DFT results

Formula  Method  Remark  Result
face-centered cubic Pb(111) contact to orthorhombic InS(101)  r²SCAN+rVV10 with HSE06 band edges  this method failed a lab check: a barrier's change between two metals on one substrate  Schottky barrier height for electrons 0.613 eV; Schottky barrier height for holes 1.27 eV
P63/mmc Mg(0001) on F-43m InP(111)B  r²SCAN+rVV10 with HSE06 band edges  this method failed a lab check: a barrier's change between two metals on one substrate  Schottky barrier height for electrons 0.432 eV; Schottky barrier height for holes 0.950 eV
AlGaSb₂(001)/ErSb interface  r²SCAN with HSE06 band edges  this method failed a lab check: a barrier's change between two contacts on one III–V crystal; this method failed a lab check: a barrier's change between two nitrides or other such compounds on Si or Ge; 4f levels left out  Schottky barrier height for electrons 0.790 eV; Schottky barrier height for holes 0.0574 eV
hexagonal HfB₂(101̄1) contact to cubic MgRh₂O₄(110)  r²SCAN+rVV10 with HSE06 band edges  this method failed a lab check: a barrier's change between two metals on one substrate  Schottky barrier height for electrons 1.34 eV; Schottky barrier height for holes 1.78 eV
Zn(0001) deposited on rutile-structured SiO₂(110)  r²SCAN+rVV10 with HSE06 band edges  -  Schottky barrier height for electrons 2.26 eV
amorphous Al0.5Ge0.5O1.5N0.17 on GaN  r²SCAN with hybrid band edges  a learned potential made the glass; this method failed a lab check: barrier for electrons  conduction band offset ΔEc (positive if lower in GaN) 1.78 eV
1L-MoTe₂ in contact with Bi(011̄2)  r²SCAN+rVV10 with HSE06 band edges  this method failed a lab check: a barrier's change between two contacts, against spectra  Schottky barrier height for electrons 0.489 eV; Schottky barrier height for holes 0.887 eV
orthorhombic Cu₂SnTe₃(101) contact to trigonal CaMg₂Bi₂(0001)  r²SCAN+rVV10 with HSE06 band edges  this method failed a lab check: a barrier's change between two metals on one substrate  Schottky barrier height for electrons 0.760 eV
Fm-3m Al(110) on Pmn21 Ag3PSe4(010)  r²SCAN+rVV10 with HSE06 band edges  this method failed a lab check: a barrier's change between two metals on one substrate  Schottky barrier height for electrons 0.488 eV; Schottky barrier height for holes 0.840 eV
fcc Cu(110) contact to trigonal CaO₂H₂(0001)  r²SCAN+rVV10 with HSE06 band edges  this method failed a lab check: a barrier's change between two metals on one substrate  Schottky barrier height for electrons 2.36 eV; Schottky barrier height for holes 3.78 eV
Ni(001) deposited on HfSiO₄(100)  r²SCAN+rVV10 with HSE06 band edges  -  Schottky barrier height for electrons 2.79 eV
1L-GaTe in contact with PdTe₂  r²SCAN+rVV10 with HSE06 band edges  this method failed a lab check: a barrier's change between two contacts, against spectra  Schottky barrier height for electrons 1.07 eV; Schottky barrier height for holes 1.05 eV
Pb(111) deposited on YVO₄(100)  r²SCAN+rVV10 with HSE06 band edges  -  Schottky barrier height for electrons 0.274 eV
trigonal SiTe₂(011̄1) contact to orthorhombic SrCaSi(101)  r²SCAN+rVV10 with HSE06 band edges  this method failed a lab check: a barrier's change between two metals on one substrate  Schottky barrier height for electrons 0.596 eV; Schottky barrier height for holes 0.245 eV
1L-WS₂ in contact with NiAl(110)  r²SCAN+rVV10 with HSE06 band edges  this method failed a lab check: a barrier's change between two contacts, against spectra  Schottky barrier height for electrons 0.707 eV; Schottky barrier height for holes 1.36 eV
ZnTe(110)/Pd interface  r²SCAN with HSE06 band edges  this method failed a lab check: a barrier's change between two contacts on one III–V crystal; this method failed a lab check: a barrier's change between two nitrides or other such compounds on Si or Ge  Schottky barrier height for electrons 1.28 eV; Schottky barrier height for holes 0.683 eV
Cu(111) on Na2O(111) (antifluorite structure)  r²SCAN+rVV10 with HSE06 band edges  -  Schottky barrier height for electrons 2.54 eV
SiGe(110)/Tm interface  r²SCAN with HSE06 band edges  4f levels left out  Schottky barrier height for electrons 0.488 eV; Schottky barrier height for holes 0.547 eV
3C-Ag(111) contact to trigonal MgO₂H₂(0001)  r²SCAN+rVV10 with HSE06 band edges  this method failed a lab check: a barrier's change between two metals on one substrate  Schottky barrier height for electrons 4.80 eV; Schottky barrier height for holes 1.75 eV
cubic NiAl(110) contact to post-perovskite CaPtO₃(010)  r²SCAN+rVV10 with HSE06 band edges  this method failed a lab check: a barrier's change between two metals on one substrate  Schottky barrier height for electrons 0.686 eV; Schottky barrier height for holes 2.42 eV
hexagonal Pm(0001) contact to cubic SiC₂N₄(111)  r²SCAN+rVV10 with HSE06 band edges  this method failed a lab check: a barrier's change between two metals on one substrate; 4f levels left out  Schottky barrier height for electrons 2.11 eV; Schottky barrier height for holes 3.46 eV
monoclinic CoGe(100) contact to tetragonal GeO₂(110)  r²SCAN+rVV10 with HSE06 band edges  this method failed a lab check: a barrier's change between two metals on one substrate  Schottky barrier height for electrons 0.192 eV; Schottky barrier height for holes 3.56 eV
tetragonal TiAl(001) contact to cubic Y₂O₃(110)  r²SCAN+rVV10 with HSE06 band edges  this method failed a lab check: a barrier's change between two metals on one substrate  Schottky barrier height for electrons 0.940 eV; Schottky barrier height for holes 4.74 eV
Co(0001) deposited on LaScO₃(100)  r²SCAN+rVV10 with HSE06 band edges  -  Schottky barrier height for electrons 2.29 eV